Q: What does r²SCAN + spin-orbit coupling give for mobile electrons in VFeRuAl [No. 216] (remark: The undoped crystal's own electrons and holes change the coefficient by 10 μV/K or more up to 10²⁰ per cm³ at 300 K, up to 10²⁰ at 600 K and up to 10²¹ at 900 K, and the second set's often at heavier doping and lower temperature too. Those values hang on the overlap, and on giving electrons and holes the same relaxation time. HSE06 gives these bands a gap of 0.71 eV)?
A: The peak τ-scaled power factor σS²/τ at room temperature is 4.1 ×10¹⁰ W/(m K² s), the peak τ-scaled power factor σS²/τ at 600 K is 13 ×10¹⁰ W/(m K² s) and the peak τ-scaled power factor σS²/τ at 900 K is 20 ×10¹⁰ W/(m K² s).

Task: estimate the r²SCAN + spin-orbit coupling result for holes in Al2Te5 [No. 12] (remark: The undoped crystal's own electrons and holes change the coefficient by 10 μV/K or more up to 10¹⁸ per cm³ at 900 K, and the second set's often at heavier doping and lower temperature too. Those values hang on the gap, and on giving electrons and holes the same relaxation time. r2SCAN usually makes a gap too narrow. HSE06 gives these bands a gap of 1.38 eV).
Answer: peak τ-scaled power factor σS²/τ at room temperature 14 ×10¹⁰ W/(m K² s), peak τ-scaled power factor σS²/τ at 600 K 29 ×10¹⁰ W/(m K² s) and peak τ-scaled power factor σS²/τ at 900 K 38 ×10¹⁰ W/(m K² s)

Q: What does HSE06 + spin-orbit coupling give for mobile electrons in ZnH2Se2O8 [No. 14]?
A: The peak τ-scaled power factor σS²/τ at room temperature is 3.0 ×10¹⁰ W/(m K² s), the peak τ-scaled power factor σS²/τ at 600 K is 8.2 ×10¹⁰ W/(m K² s) and the peak τ-scaled power factor σS²/τ at 900 K is 15 ×10¹⁰ W/(m K² s).

Q: What does HSE06 + spin-orbit coupling give for holes in C12H18BaN8O10 [No. 5]?
A: The peak τ-scaled power factor σS²/τ at room temperature is 14 ×10¹⁰ W/(m K² s), the peak τ-scaled power factor σS²/τ at 600 K is 18 ×10¹⁰ W/(m K² s) and the peak τ-scaled power factor σS²/τ at 900 K is 20 ×10¹⁰ W/(m K² s).

Q: What does r²SCAN + spin-orbit coupling give for holes in CaTa2O3(PO4)2 [No. 15]?
A: The peak τ-scaled power factor σS²/τ at room temperature is 4.7 ×10¹⁰ W/(m K² s), the peak τ-scaled power factor σS²/τ at 600 K is 6.8 ×10¹⁰ W/(m K² s) and the peak τ-scaled power factor σS²/τ at 900 K is 9.2 ×10¹⁰ W/(m K² s).

Q: What does r²SCAN + spin-orbit coupling give for electrons in Sb2OTe2 [C2/m] (remark: The undoped crystal's own electrons and holes change the coefficient by 10 μV/K or more up to 10¹⁹ per cm³ at 300 K, up to 10²⁰ at 600 K and up to 10²⁰ at 900 K, and the second set's often at heavier doping and lower temperature too. Those values hang on the gap, and on giving electrons and holes the same relaxation time. r2SCAN usually makes a gap too narrow. HSE06 gives these bands a gap of 0.35 eV)?
A: The peak τ-scaled power factor σS²/τ at room temperature is 16 ×10¹⁰ W/(m K² s), the peak τ-scaled power factor σS²/τ at 600 K is 28 ×10¹⁰ W/(m K² s) and the peak τ-scaled power factor σS²/τ at 900 K is 34 ×10¹⁰ W/(m K² s).

Q: What does HSE06 + spin-orbit coupling give for mobile electrons in Ba2MgSeO6 [No. 225]?
A: The peak τ-scaled power factor σS²/τ at room temperature is 2.4 ×10¹⁰ W/(m K² s), the peak τ-scaled power factor σS²/τ at 600 K is 6.6 ×10¹⁰ W/(m K² s) and the peak τ-scaled power factor σS²/τ at 900 K is 12 ×10¹⁰ W/(m K² s).

Q: What does HSE06 + spin-orbit coupling give for holes in Mg3(BO3)(OH)3 [No. 176] (remark: The holes are so heavy that they may hop rather than move in bands, which the calculation assumes)?
A: The peak τ-scaled power factor σS²/τ at room temperature is 7.3 ×10¹⁰ W/(m K² s), the peak τ-scaled power factor σS²/τ at 600 K is 8.9 ×10¹⁰ W/(m K² s) and the peak τ-scaled power factor σS²/τ at 900 K is 9.5 ×10¹⁰ W/(m K² s).

Q: What does HSE06 + spin-orbit coupling give for holes in AgBiSnS3 [No. 11]?
A: The peak τ-scaled power factor σS²/τ at room temperature is 8.3 ×10¹⁰ W/(m K² s), the peak τ-scaled power factor σS²/τ at 600 K is 22 ×10¹⁰ W/(m K² s) and the peak τ-scaled power factor σS²/τ at 900 K is 33 ×10¹⁰ W/(m K² s).

Task: estimate the HSE06 + spin-orbit coupling result for mobile electrons in Ag2GeSe2S [No. 36].
Answer: peak τ-scaled power factor σS²/τ at room temperature 1.6 ×10¹⁰ W/(m K² s), peak τ-scaled power factor σS²/τ at 600 K 4.2 ×10¹⁰ W/(m K² s) and peak τ-scaled power factor σS²/τ at 900 K 7.3 ×10¹⁰ W/(m K² s)

Task: estimate the HSE06 + spin-orbit coupling result for electrons in SrCuInS3 [P21/m].
Answer: (PF/τ)_max (300 K, abs(S) ≥ 100 μV/K) 2.1 ×10¹⁰ W/(m K² s) and (PF/τ)_max (600 K, abs(S) ≥ 100 μV/K) 9.7 ×10¹⁰ W/(m K² s)

Task: estimate the HSE06 + spin-orbit coupling result for holes in LaCoAl4 [No. 51].
Answer: peak τ-scaled power factor σS²/τ at room temperature 2.4 ×10¹⁰ W/(m K² s), peak τ-scaled power factor σS²/τ at 600 K 6.6 ×10¹⁰ W/(m K² s) and peak τ-scaled power factor σS²/τ at 900 K 9.3 ×10¹⁰ W/(m K² s)

Task: estimate the r²SCAN + spin-orbit coupling result for holes in KErS2 [R-3m].
Answer: peak τ-scaled power factor σS²/τ at room temperature 8.0 ×10¹⁰ W/(m K² s), peak τ-scaled power factor σS²/τ at 600 K 20 ×10¹⁰ W/(m K² s) and peak τ-scaled power factor σS²/τ at 900 K 38 ×10¹⁰ W/(m K² s)

Task: estimate the r²SCAN + spin-orbit coupling result for holes in Na2Mg(SO3)2·2H2O [No. 2] (remark: The holes are so heavy that they may hop rather than move in bands, which the calculation assumes).
Answer: peak τ-scaled power factor σS²/τ at room temperature 3.8 ×10¹⁰ W/(m K² s), peak τ-scaled power factor σS²/τ at 600 K 2.9 ×10¹⁰ W/(m K² s) and peak τ-scaled power factor σS²/τ at 900 K 3.7 ×10¹⁰ W/(m K² s)

Task: estimate the HSE06 + spin-orbit coupling result for mobile electrons in BiScO4 [No. 13].
Answer: peak τ-scaled power factor σS²/τ at room temperature 4.1 ×10¹⁰ W/(m K² s), peak τ-scaled power factor σS²/τ at 600 K 14 ×10¹⁰ W/(m K² s) and peak τ-scaled power factor σS²/τ at 900 K 27 ×10¹⁰ W/(m K² s)

Task: estimate the HSE06 + spin-orbit coupling result for mobile electrons in InAlO3 [No. 148].
Answer: peak τ-scaled power factor σS²/τ at room temperature 2.3 ×10¹⁰ W/(m K² s), peak τ-scaled power factor σS²/τ at 600 K 6.3 ×10¹⁰ W/(m K² s) and peak τ-scaled power factor σS²/τ at 900 K 11 ×10¹⁰ W/(m K² s)

Q: What does r²SCAN + spin-orbit coupling give for holes in antiperovskite Sc3PbB (remark: The undoped crystal's own electrons and holes change the coefficient by 10 μV/K or more up to 10²¹ per cm³ at 300 K, up to 10²¹ at 600 K and up to 10²¹ at 900 K, and the second set's often at heavier doping and lower temperature too. Those values hang on the overlap, and on giving electrons and holes the same relaxation time. r2SCAN can close a real gap. HSE06 gives these bands no gap)?
A: The peak τ-scaled power factor σS²/τ at room temperature is 7.0 ×10¹⁰ W/(m K² s), the peak τ-scaled power factor σS²/τ at 600 K is 19 ×10¹⁰ W/(m K² s) and the peak τ-scaled power factor σS²/τ at 900 K is 25 ×10¹⁰ W/(m K² s).

Q: What does r²SCAN + spin-orbit coupling give for mobile electrons in BaGe2P2 [No. 105] (remark: The undoped crystal's own electrons and holes change the coefficient by 10 μV/K or more up to 10¹⁸ per cm³ at 900 K, and the second set's often at heavier doping and lower temperature too. Those values hang on the gap, and on giving electrons and holes the same relaxation time. r2SCAN usually makes a gap too narrow. HSE06 gives these bands a gap of 1.25 eV)?
A: The (PF/τ)_max (300 K, abs(S) ≥ 100 μV/K) is 13 ×10¹⁰ W/(m K² s).

Q: What does r²SCAN + spin-orbit coupling give for holes in C12H6Li2O4 [No. 14]?
A: The peak τ-scaled power factor σS²/τ at room temperature is 12 ×10¹⁰ W/(m K² s), the peak τ-scaled power factor σS²/τ at 600 K is 15 ×10¹⁰ W/(m K² s) and the peak τ-scaled power factor σS²/τ at 900 K is 15 ×10¹⁰ W/(m K² s).

Q: What does r²SCAN + spin-orbit coupling give for mobile electrons in Cu2HgSiTeS3 [No. 8] (remark: The undoped crystal's own electrons and holes change the coefficient by 10 μV/K or more up to 10¹⁸ per cm³ at 600 K and up to 10¹⁹ at 900 K, and the second set's often at heavier doping and lower temperature too. Those values hang on the gap, and on giving electrons and holes the same relaxation time. r2SCAN usually makes a gap too narrow. HSE06 gives these bands a gap of 1.21 eV)?
A: The peak τ-scaled power factor σS²/τ at room temperature is 3.8 ×10¹⁰ W/(m K² s), the peak τ-scaled power factor σS²/τ at 600 K is 13 ×10¹⁰ W/(m K² s) and the peak τ-scaled power factor σS²/τ at 900 K is 26 ×10¹⁰ W/(m K² s).

Task: estimate the r²SCAN + spin-orbit coupling result for mobile electrons in KSb4F13 [No. 87].
Answer: peak τ-scaled power factor σS²/τ at room temperature 10 ×10¹⁰ W/(m K² s), peak τ-scaled power factor σS²/τ at 600 K 17 ×10¹⁰ W/(m K² s) and peak τ-scaled power factor σS²/τ at 900 K 21 ×10¹⁰ W/(m K² s)

Task: estimate the r²SCAN + spin-orbit coupling result for holes in 3C-SiC [No. 216].
Answer: peak τ-scaled power factor σS²/τ at room temperature 31 ×10¹⁰ W/(m K² s), peak τ-scaled power factor σS²/τ at 600 K 75 ×10¹⁰ W/(m K² s) and peak τ-scaled power factor σS²/τ at 900 K 120 ×10¹⁰ W/(m K² s)

Q: What does HSE06 + spin-orbit coupling give for electrons in PdSO3 [P21/m]?
A: The peak τ-scaled power factor σS²/τ at room temperature is 13 ×10¹⁰ W/(m K² s), the peak τ-scaled power factor σS²/τ at 600 K is 26 ×10¹⁰ W/(m K² s) and the peak τ-scaled power factor σS²/τ at 900 K is 41 ×10¹⁰ W/(m K² s).

Q: What does r²SCAN + spin-orbit coupling give for mobile electrons in Cu2HgSiS4 [No. 121] (remark: The undoped crystal's own electrons and holes change the coefficient by 10 μV/K or more up to 10¹⁸ per cm³ at 900 K, and the second set's often at heavier doping and lower temperature too. Those values hang on the gap, and on giving electrons and holes the same relaxation time. r2SCAN usually makes a gap too narrow. HSE06 gives these bands a gap of 1.56 eV)?
A: The peak τ-scaled power factor σS²/τ at room temperature is 6.1 ×10¹⁰ W/(m K² s), the peak τ-scaled power factor σS²/τ at 600 K is 18 ×10¹⁰ W/(m K² s) and the peak τ-scaled power factor σS²/τ at 900 K is 32 ×10¹⁰ W/(m K² s).